First-principles data

Crystal	Space group	Case	Theory	Remark	Defect formation energy [eV]
trigonal Ti<sub>6</sub>AlAs<sub>2</sub>	P31m	neutral titanium vacancy (11-fold site), 27-atom cell, from the pure elements	optB88-vdW	doubtful: it includes the strain energy of another functional's geometry	0.78
orthorhombic CsKSb<sub>3</sub>	Fmmm	neutral antimony interstitial, 30-atom cell, from the pure elements	PET-OMat-S (machine-learned potential)	-	0.69
orthorhombic Nb<sub>8</sub>RuAl<sub>3</sub>C<sub>4</sub>	Imm2	neutral niobium vacancy (site 2 of 4), 32-atom cell, from the pure elements	HSE	doubtful: it includes the strain energy of another functional's geometry	4.16
hexagonal HfAuAl	P-6m2	neutral hafnium vacancy, 36-atom cell, from the pure elements	r²SCAN	-	2.63
trigonal TiNiGe	P31m	neutral germanium vacancy (next to 3 Ni and 6 Ti), 27-atom cell, from the pure elements	MS2	doubtful: it includes the strain energy of another functional's geometry	3.70
tetragonal BaZnAlSi<sub>2</sub>	I-4m2	neutral aluminum vacancy, 25-atom cell, from the pure elements	MACE-MPA-0 (machine-learned potential)	doubtful: it relaxed to a cell whose proportions differ from the given one's by over 8%	0.62
tetragonal Ni<sub>5</sub>AlAs	P4/mmm	neutral aluminum vacancy, 28-atom cell, from the pure elements	GGA-PBEsol	-	4.44
triclinic In<sub>4</sub>Ga<sub>3</sub>PAs<sub>6</sub>	P1	neutral arsenic-on-gallium antisite (site 3 of 3), 28-atom cell, from the pure elements	WC	doubtful: it includes the strain energy of another functional's geometry	1.88
tetragonal Na<sub>2</sub>H<sub>4</sub>AlO<sub>4</sub>Cl	P4/nmm	neutral sodium vacancy, 48-atom cell, from the pure elements	HSE	doubtful: it includes the strain energy of another functional's geometry	6.34
trigonal Ti<sub>3</sub>TaNb<sub>2</sub>Ru<sub>6</sub>	P-3m1	neutral titanium-on-niobium antisite, 36-atom cell, from the pure elements	PET-OMat-S (machine-learned potential)	-	-1.22
orthorhombic MgPb<sub>3</sub>S<sub>2</sub>Se<sub>2</sub>	Pmm2	neutral sulfur vacancy (next to 6 Pb), 32-atom cell, from the pure elements	SevenNet-0 (machine-learned potential)	-	1.31
tetragonal MgRh<sub>4</sub>Al<sub>3</sub>	P4/mmm	neutral interstitial helium, 32-atom cell, from the pure elements	PET-OMAD-S (machine-learned potential)	-	4.83
TiMo3Se7Te	P1	neutral Mo-on-Se antisite (site 2 of 7), 24-atom cell, from the pure elements	rVV10	doubtful: the cells may differ in a second way, such as a distortion that only some of them made, so their differences needn't come from the stated change	3.67
Rb2As3	Fmmm	neutral Rb vacancy (8-fold site), 30-atom cell, Rb-rich	r²SCAN	-	2.02
hexagonal Ir6CrTi	P-6m2, No. 187	neutral antisite Cr on the Ir sublattice (site 1 of 2), 24-site supercell, all Δμ = 0 relative to the elemental phases	r2SCAN+rVV10	doubtful: it includes the strain energy of another functional's geometry	0.31
tetragonal MgLa<sub>2</sub>Cu<sub>3</sub>Zn<sub>4</sub>	P-4m2	neutral copper vacancy (8-fold site), 30-atom cell, from the pure elements	HSE	doubtful: it includes the strain energy of another functional's geometry	0.88
orthorhombic Ga<sub>5</sub>AlP<sub>3</sub>Sb<sub>3</sub>	Pmm2	neutral phosphorus-on-gallium antisite (site 1 of 5), 24-atom cell, from the pure elements	GGA-PBEsol	-	1.75
rhombohedral Ba<sub>2</sub>NiP	R3m	neutral nickel-on-phosphorus antisite, 28-atom cell, from the pure elements	r2SCAN+rVV10	-	3.15
orthorhombic RhPtPdSn	Pmmm	neutral tin-on-rhodium antisite, 32-atom cell, from the pure elements	N12	doubtful: it includes the strain energy of another functional's geometry	-0.46
tetragonal Ba<sub>2</sub>FeTaO<sub>6</sub>	P4/mmm	neutral oxygen vacancy (next to 1 Fe and 1 Ta), 30-atom cell, from the pure elements	r²SCAN	not the ground state; doubtful: the run may have ended in a false, metastable or unconverged electronic or spin state	4.95
rhombohedral MgCd<sub>5</sub>S<sub>6</sub>	R3	neutral cadmium interstitial, 24-atom cell, from the pure elements	GGA-PBEsol	-	2.41
monoclinic Zr<sub>5</sub>SnSb<sub>2</sub>	C2/c	neutral interstitial hydrogen, 32-atom cell, from the pure elements	SOGGA	doubtful: it includes the strain energy of another functional's geometry	-0.29
rhombohedral Ag<sub>2</sub>CuAl<sub>2</sub>	R-3m	neutral aluminum-on-silver antisite, 35-atom cell, from the pure elements	HSE	doubtful: it includes the strain energy of another functional's geometry	-0.24
monoclinic TiSnPt<sub>2</sub>Se<sub>8</sub>	C2/m	neutral tin interstitial, 24-atom cell, from the pure elements	r²SCAN	doubtful: it includes the strain energy of another functional's geometry	1.06
orthorhombic HfWSi	Pnma	neutral tungsten vacancy, 24-atom cell, from the pure elements	rev-vdW-DF2	doubtful: it includes the strain energy of another functional's geometry	2.14
InGa3Al3N7	R3m	neutral Ga-on-Al antisite (site 3 of 3), 42-atom cell, from the pure elements	N12	doubtful: it includes the strain energy of another functional's geometry	1.39
rhombohedral ScHCl	R-3m	neutral chlorine interstitial, 24-atom cell, from the pure elements	rVV10	-	1.29
CsRbMg2Bi2	P4mm	neutral Rb vacancy, 24-atom cell, from the pure elements	PET-OMat-S (machine-learned potential)	-	1.21
monoclinic Hf<sub>2</sub>SnSe<sub>5</sub>Te	Cm	neutral tin-on-hafnium antisite (next to 5 Se and 1 Te), 27-atom cell, from the pure elements	rVV10	-	2.99
AgGa4Al3	P-1	neutral Al vacancy (12-fold site), 32-atom cell, from the pure elements	GGA-PBEsol	doubtful	0.34
tetragonal Ir<sub>2</sub>PtNiAl<sub>4</sub>	P4mm	neutral aluminum vacancy (next to 6 Al, 4 Ir and 4 Pt), 32-atom cell, from the pure elements	DFT-LDA	doubtful: it includes the strain energy of another functional's geometry	2.34
HgZnS2	R3m	neutral Hg-on-Zn antisite, 28-atom cell, from the pure elements	r²SCAN	-	1.45